Formula; Symmetry; System; Theory; Remark; Result
PtNa2S2; Immm; -; r²SCAN; doubtful; mean electron effective mass 0.42 electron masses
Pd5Ti2; C2/c; -; MEAM (force field); -; bulk modulus 176 GPa
In5P4Sb; Cm; (010) surface, 4.2 Å film; HSE; -; computed band gap 2.3 eV
FrRbK2BrCl3; Pm; -; GGA-PBEsol; -; volume 36 Å³ per atom
Pd2La2O5(110); P42/m; 9.4 Å film; HSE; -; "mean distance to the nearest neighbour 2.121 Å; distance between the film's outermost nuclei 8.165 Å; shortest distance between two atoms 1.995 Å"
HgP2(11-20); Cm; 10.0 Å film; r2SCAN+SOC; -; computed band gap 0.0 eV
rock-salt CdS; Fm-3m; Fe incorporated on the Cd sublattice, 1 in 27; HSE; -; "net spin moment of the cell 6 μB; largest spin moment on one atom 4.029 μB"
NiPS; P21/c; (010) surface, 10.9 Å film; r²SCAN; -; "mean distance to the nearest neighbour 2.181 Å; distance between the film's outermost nuclei 9.676 Å; shortest distance between two atoms 2.125 Å"
Rh3Cr(311); Pm-3m; 6.8 Å film; r²SCAN; -; net magnetic moment 0.5 μB per atom
Co5Ir; P-62m; -; r²SCAN; -; net magnetic moment 1.6 μB per atom
Fe2BaP2O8; R-3; -; r²SCAN; -; formation energy -2.4 eV per atom
wurtzite-derived β-GaCuO2; -; Al incorporated on the Ga sublattice, 12.5% Al; r²SCAN; -; "lattice constant a 5.333 Å; lattice constant b 6.477 Å; lattice constant c 5.406 Å; mean distance from the doped site to its 4 nearest neighbours 1.773 Å; change in volume per atom -0.833 %"
InAg8(100); I4/mmm; 8.7 Å film; r²SCAN; -; "mean distance to the nearest neighbour 2.844 Å; distance between the film's outermost nuclei 7.109 Å; shortest distance between two atoms 2.835 Å"
C14 NbCo2; P63/mmc; Ta substituting for Nb, 1 in 12; r²SCAN; -; substitution energy -0.1 eV
Hf4C3N; P4/mmm; -; GGA-PBEsol; -; formation energy -1.3 eV per atom
ordered Sn0.25Ge0.75Se2; C2; -; GGA-PBEsol; -; "computed widest gap near the Fermi level 1.261 eV; computed gap between filled and empty levels 1.261 eV"